AlEt3 adsorbed on TiN(111), with a full layer of NH in the places of the next N (coverage 1.08 per nm², intact) was studied in r2SCAN+rVV10 (remark: an idealized termination), where its shortest bond from adsorbate Al to surface N equals 2.04 Å and its largest change in Al-C bond length on adsorption equals 0.058 Å. a bilayer of α-In2Se3-type Ga2S3 (fourfold side down) sliding from AbBcA BcCaB to AbBcA CaAbC stacking (sites lettered from the bottom, anions in capitals) was studied in optB86b-vdW (remark: not checked against measurements), where its lattice constant (fixed at the lone layer's) equals 3.610 Å, its change in the electrostatic potential step (vacuum above minus below) equals -23.5 mV and its switchable 2D polarization (half the magnitude of the change in the vertical dipole per area) equals 0.104 pC/m. Within r2SCAN + a Boltzmann size-effect model, SrAg2Si2 (I4/mmm) ((111) top surface, current along [1-10], single crystal with fully diffuse surfaces) (remark: not checked against measurements; its bulk resistivity comes from a calculation that missed its lab check) is found to have a square-wire resistivity at 295 K (5 nm wide) of 45.0 μΩ cm, a square-wire resistivity at 295 K (10 nm wide) of 28.4 μΩ cm and a square-wire resistivity at 295 K (20 nm wide) of 19.9 μΩ cm. The etch step (*O)3SiF + HF(g) → (*O)2SiF2 + *OH (HF breaking the Si-O back bond) on amorphous SiO2 terminated with free OH groups at 1.4 per nm² (at the Si that starts bonded to F at 1.58, O at 1.62, O at 1.64 and O at 1.66 Å, whose 1.66 Å bond breaks, 1.45 nm² cell) was studied in transition-state theory on HSE06-D3(BJ)//r2SCAN+rVV10 with a CCSD(T) cluster correction (remark: r2SCAN+rVV10 missed its lab check on barriers; one patch of a glass that a learned potential made; one site of one small amorphous model; the surface is metastable, as it has a lower form), where its log10 of the rate of crossing the barrier in s⁻¹ (from the gas at 1 Torr, per free site, 25 °C) equals -7.6, its log10 of the rate of crossing the barrier in s⁻¹ (from the gas at 1 Torr, per free site, 250 °C) equals -3.3, its log10 of the rate of crossing the barrier in s⁻¹ (from the gas at 1 Torr, per free site, 600 °C) equals -1.0, its log10 of the rate constant of crossing the barrier in s⁻¹ (from the adsorbed state, 25 °C) equals -3.9, its log10 of the rate constant of crossing the barrier in s⁻¹ (from the adsorbed state, 250 °C) equals 2.9 and its log10 of the rate constant of crossing the barrier in s⁻¹ (from the adsorbed state, 600 °C) equals 6.5. the transition state for the gas-phase protolysis reaction MoO2Cl2 + CH3OH → MoO2(CH3O)Cl + HCl (singlet path) was studied in ωB97X-D3(BJ), where its H-Cl distance (forming bond) equals 1.47 Å and its H-Cl Mayer bond order (forming bond) equals 0.62. An ordered monolayer of the carboxylic acid C13H10O2 (R-COOH → RCOO* + ½ H2, R = biphenyl-4-yl) on clean W(110) (3.54 molecules per nm², 1 per cell) was studied in optB88-vdW on rev-vdW-DF2 geometries (remark: not checked against measurements; noisy by about 0.05 eV), where its work function of the uncoated surface equals 5.05 eV. Within HSE06-D3(BJ)//r2SCAN+rVV10, the reaction [C2H3O2]* + Ru(tmm)(CO)3 → [C2H3O2]Ru(tmm)(CO)2* + CO (Ru(tmm)(CO)3 = tricarbonyl(trimethylenemethane)ruthenium) at a full inhibitor layer of acetic acid (bound by AcOH + OH* → C2H3O2* + H2O; 4.1 per nm²) on amorphous TiO2 with 4.1 OH per nm² (1.46 nm² cell) (remark: not checked against measurements; an unconfirmed saddle; one patch of a glass that a learned potential made) is found to have a transition-state energy (relative to the separated reactants) of 1.10 eV and an activation barrier (from the adsorbed state) of 2.00 eV. The reaction C6H11* + H2 → C6H12 + H* at a full inhibitor layer of 3-hexyne (bound by hexyne + H* → C6H11*; 3.0 per nm²) on hydroxylated m-ZrO2(-111) surface (4.5 bridging OH/nm²) (1.33 nm² cell) was studied in rev-vdW-DF2//r2SCAN+rVV10 (remark: r2SCAN+rVV10 missed its lab check on layers' densities and losses; the reference surface relaxed to a lower form), where its transition-state energy (relative to the separated reactants) equals 2.54 eV, its reaction energy (from the separated reactants to the adsorbed products) equals -0.50 eV, its reaction energy (from the separated reactants to the separated products) equals 0.02 eV and its desorption energy of the gaseous product equals 0.52 eV. Substitutional Si in cubic Ta (Im-3m) was studied in RPBE + defect scattering theory, where its residual resistivity in the dilute limit equals 5.45 μΩ cm per at.%. cubic InPd3 (Pm-3m) (r2SCAN structure) was studied in HSE06 + Boltzmann transport with a constant mean free path (remark: not checked against measurements), where its transverse orbital magnetoresistance Δρ/ρ (averaged over three axes, with field times mean free path at 100 T nm) equals 1.1 %, its transverse orbital magnetoresistance Δρ/ρ (averaged over three axes, with field times mean free path at 1000 T nm) equals 31 %, its longitudinal orbital magnetoresistance Δρ/ρ (averaged over three axes, with field times mean free path at 100 T nm) equals 0.47 % and its longitudinal orbital magnetoresistance Δρ/ρ (averaged over three axes, with field times mean free path at 1000 T nm) equals 11 %. Within r2SCAN+rVV10//rev-vdW-DF2, the dissociation of adsorbed CH3NC to adsorbed CH3N and C on the Al termination of γ-TiAl(110) (remark: the same calculation in rev-vdW-DF2 missed its lab check; the slab's lower magnetic state isn't used) is found to have an activation barrier from the adsorbed reactant of 0.82 eV. Within r2SCAN+rVV10, the reaction Si-H + H2O → Si-OH + H2 of one molecule with one Si-H bond in hydrogenated amorphous silicon, with 10% H (modelled as H12Si108) (lowest found in a search over such bonds) (remark: barely checked against measurements; a learned potential made the glass; some cells of the glass have a lower form; probably about 0.2 eV too low, to judge by coupled cluster on molecules) is found to have a transition-state energy (relative to the free gas and the empty glass) of 1.11 eV. An In atom (bonded to 5 O and 1 H; to 5 O without the defect; 2.09 Å from the defect) at interstitial H (charge -1; as H on metal; nearest metals In at 1.7 Å, In at 2.1 Å, Zn at 2.9 Å, Ga at 3.0 Å and In at 3.1 Å) in amorphous mixed oxide of indium, gallium and zinc in the atomic proportions 4:2:3 was studied in DFT (r2SCAN) (remark: such values missed their lab check, which had only other elements; a learned potential made the glass; usually not the lowest form at this charge), where its quadrupole coupling C_Q of ¹¹⁵In equals -139 MHz and its field-gradient asymmetry η equals 0.79. Within rev-vdW-DF2, *CH3CH(CH3)OH → *CH3C(CH3)OH + *H over Cu(111) (remark: this method missed its lab check; the saddle is mainly another motion than the bond's breaking) is found to have an activation barrier from the adsorbed reactant of 1.33 eV and an energy of the transition state relative to the gas-phase reactant of 0.79 eV. Within PBE0-D3(BJ), the gas-phase reaction Hf(tBu)(NMe2)3 → Hf(NMe2)3 + tBu (remark: not checked against measurements) is found to have a bond dissociation enthalpy at 298 K of 263.7 kJ/mol and a reaction entropy at 298 K and 1 bar of 207 J/(mol K). Within ωB97M-V//ωB97X-D3(BJ), gaseous Cu(NEtMe) (name: (ethylmethylamido)copper) is found to have a change in the cation's energy on relaxing from the neutral's geometry of -0.27 eV and a change in the anion's energy on relaxing from the neutral's geometry of -0.06 eV. An N atom (in C6H18N3Sn; bonded to 2 C and Sn; one of 2 alike) of reacted Sn(NMe2)4 (split into C6H18N3Sn (on Ru) and C2H7N (with H from the slab, with no bond to the surface)) on Ru(0001) with 1 ML of H in fcc sites (coverage 0.99 per nm²) was studied in r2SCAN+rVV10 (remark: other products may be lower), where its bond length N-C equals 1.44 Å, its bond length N-Sn equals 2.05 Å and its height above the adsorbate-free surface's top heavy atom equals 4.2 Å. A Ga atom (bonded to 4 O; 3.51 Å from the defect) at an O vacancy (charge 0; the missing O was bonded to 3 In and 1 Ga; nearest metals Ga at 1.6 Å, In at 1.9 Å, In at 2.4 Å, In at 2.4 Å and Ga at 3.5 Å) in amorphous mixed oxide of indium, gallium and zinc in the atomic proportions 2:1:2 was studied in HSE06 on r2SCAN geometries (remark: such values missed their lab check; a learned potential made the glass; the sign means little, as η is near 1), where its quadrupole coupling C_Q of ⁷¹Ga equals 23.7 MHz. a substitutional nitrogen impurity (N_O) in low-density (5.24 g cm⁻³) amorphous InGaZnO4 (charge -1, as a nitride ion, with N bonded to Zn at 1.94 Å, Zn at 1.96 Å, In at 2.15 Å, In at 2.16 Å) was studied in DFT (r2SCAN) (remark: a learned potential made the glass), where its highest harmonic wavenumber of the defect's atoms, with the host held equals 636 cm-1 and its Bader charge of that N equals -1.52 e. Within optB88-vdW//rev-vdW-DF2, the cubic ScAl3(110) surface (Pm-3m) (outer planes as cut: AlSc/Al2/AlSc/Al2 at depths of 0.0/1.4/2.9/4.3 Å) (remark: not checked against measurements) is found to have a work function of 3.8 eV. An In atom (bonded to 6 O; 3.79 Å from the defect) at interstitial H (charge +1; as a hydroxyl; nearest metals In at 2.4 Å, Ga at 2.7 Å, In at 2.7 Å, In at 2.8 Å and In at 2.9 Å) in amorphous indium-gallium oxide (3:1 In:Ga) was studied in DFT (r2SCAN) (remark: not checked against measurements; a learned potential made the glass; without the cell's charged background, about 0.2 eV higher per unit of positive charge; with the core hole its sign may differ), where its initial-state In 1s binding-energy shift (relative to its element's mean in the defect-free film) equals 0.14 eV and its initial-state In 1s binding-energy shift (relative to the same atom without the defect) equals 0.12 eV. Co on B's site in zinc-blende BP (F-43m) was studied in r2SCAN with HSE06 band edges (remark: this method missed its lab check), where its highest stable charge equals 1 e and its lowest stable charge equals -1 e. Ar interstitial at the (111) intrinsic stacking fault in cubic Si (Fd-3m) (charge 0, relative to its lowest site in the bulk) was studied in r2SCAN (VASP) (remark: not checked against measurements), where its site energy (1.6 Å from the fault's middle, beside 6 Si) equals -1.720 eV, its site energy (4.3 Å from the fault's middle, beside 4 Si) equals 0.012 eV, its site energy (9.8 Å from the fault's middle, beside 1 Si) equals 0.231 eV, its site energy (11.0 Å from the fault's middle, beside 2 Si) equals 0.037 eV and its site energy (11.4 Å from the fault's middle, beside 4 Si) equals 0.000 eV. SiIOCH(CH2N(CH3)2)(CH3) on Ni/Si-terminated NiSi(111) was studied in rev-vdW-DF2 (remark: this method missed its lab check), where its formation energy (against CH4(g), NH3(g), H2O(g), SiH4(g), HI(g) and H2(g)) equals 1.26 eV.